Simulation summary

Calculations on Ti-site Ag in B2 CoTi (on 1 of 16 sublattice sites) with PBEsol+DMFT yield a largest lasting moment of a d shell in the paramagnet of 0.527 μB and a largest instantaneous moment of a d shell of 1.624 μB.
With PBEsol+DMFT, we obtain for Pt2IrMn [P4/mmm] a largest lasting moment of a d shell in the paramagnet of 3.691 μB and a largest instantaneous moment of a d shell of 3.846 μB.
With PBEsol+DMFT, we obtain for Si substituting for Co (next to 3 B) in Co23B6 [Fm-3m] (1 in 23) a largest lasting moment of a d shell in the paramagnet of 1.286 μB and a largest instantaneous moment of a d shell of 1.794 μB.
With PBEsol+DMFT, we obtain for neutral antisite Au on the Pd sublattice in Au2PdCr [P4/mmm] (32 atoms/cell) a largest lasting moment of a d shell in the paramagnet of 4.437 μB and a largest instantaneous moment of a d shell of 4.507 μB.
Calculations on Ni4Fe [I4/m] with PBEsol+DMFT yield a largest lasting moment of a d shell in the paramagnet of 2.454 μB and a largest instantaneous moment of a d shell of 2.706 μB.
Calculations on Fe-site W (next to 4 Fe and 4 Ga) in D03 GaFe3 (on 1 of 24 sublattice sites) with PBEsol+DMFT yield a largest lasting moment of a d shell in the paramagnet of 2.290 μB and a largest instantaneous moment of a d shell of 2.584 μB.
Calculations on the (110) surface of MnTlCs2Cl6 [Fm-3m] (film thickness 7.5 Å) with PBEsol+DMFT yield a largest lasting moment of a d shell in the paramagnet of 4.072 μB and a largest instantaneous moment of a d shell of 4.157 μB.
Calculations on a neutral Mg vacancy in MnSc2Mg [P4/mmm] (32 atoms/cell) with PBEsol+DMFT yield a largest lasting moment of a d shell in the paramagnet of 1.247 μB and a largest instantaneous moment of a d shell of 2.247 μB.
Calculations on Al2CrHf3C2 [P3m1] with PBEsol+DMFT yield a largest lasting moment of a d shell in the paramagnet of 1.109 μB and a largest instantaneous moment of a d shell of 2.283 μB.
Calculations on the (10-10) surface of Y6MoSb2 [P-62m] (7.0 Å film) with PBEsol+DMFT yield a largest lasting moment of a d shell in the paramagnet of 0.099 μB, a largest instantaneous moment of a d shell of 1.819 μB and a mass enhancement of the quasiparticles of 1.024.
Calculations on Fe3CrNb2 [R-3m] with PBEsol+DMFT yield a largest lasting moment of a d shell in the paramagnet of 0.403 μB and a largest instantaneous moment of a d shell of 1.980 μB.
Calculations on vanadium-site Ni in V2HfH4 [I41/a] (12.5% Ni substitution) with PBEsol+DMFT yield a largest lasting moment of a d shell in the paramagnet of 0.428 μB and a largest instantaneous moment of a d shell of 1.921 μB.
Calculations on vanadium-site Mn (site 1 of 2) in MoNbV2Te8 [Pmm2] (on 1 of 4 sublattice sites) with PBEsol+DMFT yield a largest lasting moment of a d shell in the paramagnet of 2.506 μB and a largest instantaneous moment of a d shell of 2.988 μB.
Calculations on a neutral Ga-on-Mn antisite in Mn3GaVSe8 [R3m] (26-atom cell) with PBEsol+DMFT yield a largest lasting moment of a d shell in the paramagnet of 3.645 μB and a largest instantaneous moment of a d shell of 3.810 μB.
Calculations on Sr3ScCrO6 [R-3c] with PBEsol+DMFT (remark: not the ground state) yield a largest lasting moment of a d shell in the paramagnet of 2.879 μB and a largest instantaneous moment of a d shell of 3.035 μB.
With PBEsol+DMFT, we obtain for Co2Pt5Ni5 [C2/m] a largest lasting moment of a d shell in the paramagnet of 1.376 μB and a largest instantaneous moment of a d shell of 1.829 μB.
Calculations on rutile VO2 [P42/mnm] with PBEsol+DMFT yield a largest lasting moment of a d shell in the paramagnet of 0.648 μB, a largest instantaneous moment of a d shell of 1.572 μB and a mass enhancement of the quasiparticles of 2.034.
Calculations on Ca2MgRuO6 [C2/m] with PBEsol+DMFT yield a largest lasting moment of a d shell in the paramagnet of 1.331 μB and a largest instantaneous moment of a d shell of 2.060 μB.
With PBEsol+DMFT, we obtain for the (10-10) surface of MnGe [P6/mmm] (film thickness 7.2 Å) a largest lasting moment of a d shell in the paramagnet of 2.485 μB and a largest instantaneous moment of a d shell of 2.951 μB.
Calculations on IrFeTiHf [F-43m] with PBEsol+DMFT yield a largest lasting moment of a d shell in the paramagnet of 0.948 μB and a largest instantaneous moment of a d shell of 1.875 μB.
Calculations on Al-site Li in AlCu2Ti [Fm-3m] (on 1 of 8 sublattice sites) with PBEsol+DMFT yield a largest lasting moment of a d shell in the paramagnet of 0.127 μB and a largest instantaneous moment of a d shell of 1.665 μB.
With PBEsol+DMFT, we obtain for Al5NiPt2Ru2 [P4/mmm] a largest lasting moment of a d shell in the paramagnet of 0.074 μB, a largest instantaneous moment of a d shell of 1.358 μB and a mass enhancement of the quasiparticles of 1.097.
Calculations on Cu substituting for Fe (site 3 of 3) in Fe4CoNi11 [P4/mmm] (25% Cu) with PBEsol+DMFT yield a largest lasting moment of a d shell in the paramagnet of 2.478 μB and a largest instantaneous moment of a d shell of 2.707 μB.
With PBEsol+DMFT, we obtain for Ni-site Pb in B20 NiSi [P213] (25% Pb substitution) a largest lasting moment of a d shell in the paramagnet of 0.042 μB and a largest instantaneous moment of a d shell of 0.968 μB.
With PBEsol+DMFT, we obtain for NiBi2SrBaTe2O12 [R3] a largest lasting moment of a d shell in the paramagnet of 1.864 μB and a largest instantaneous moment of a d shell of 1.903 μB.
With PBEsol+DMFT, we obtain for CuNi2Pt4Co [P4mm] a largest lasting moment of a d shell in the paramagnet of 1.280 μB and a largest instantaneous moment of a d shell of 1.774 μB.
Calculations on FeMnTa2 [Fm-3m] with PBEsol+DMFT yield a largest lasting moment of a d shell in the paramagnet of 0.849 μB, a largest instantaneous moment of a d shell of 1.839 μB and a mass enhancement of the quasiparticles of 1.990.
With PBEsol+DMFT, we obtain for CoMnP6 [C2/m] a largest lasting moment of a d shell in the paramagnet of 1.968 μB and a largest instantaneous moment of a d shell of 2.469 μB.
With PBEsol+DMFT, we obtain for Mo3FeS4 [P-1] a largest lasting moment of a d shell in the paramagnet of 3.024 μB and a largest instantaneous moment of a d shell of 3.122 μB.
With PBEsol+DMFT, we obtain for Co4Ru3Ge2Si2 [P3m1] a largest lasting moment of a d shell in the paramagnet of 1.059 μB and a largest instantaneous moment of a d shell of 1.700 μB.
Calculations on La4MnOSe6 [P63mc] with PBEsol+DMFT yield a largest lasting moment of a d shell in the paramagnet of 4.789 μB and a largest instantaneous moment of a d shell of 4.812 μB.
Calculations on GaRu4 [I4/m] with PBEsol+DMFT yield a largest lasting moment of a d shell in the paramagnet of 0.204 μB, a largest instantaneous moment of a d shell of 1.584 μB and a mass enhancement of the quasiparticles of 1.269.